Simulation summary

With DFT (LDA), we obtain for GeSiN2O (Cm) (+3% biaxial strain in (001), no Poisson relaxation) an E(ε) − E(0) of 21.84 meV/atom and a direction-averaged in-plane stress σ_ip (positive for tension) of 9.343 GPa.